r2SCAN+rVV10 gives CdAg4 in I4/m an elongation of the equilibrium crystal habit of 1, a flatness of the Wulff polyhedron of 1, a mean surface energy of the equilibrium morphology of 1.20 J m-2, a formation energy of a 5 nm nanoparticle of 0.119 eV/atom and a Wadell sphericity of the Wulff polyhedron of 0.95.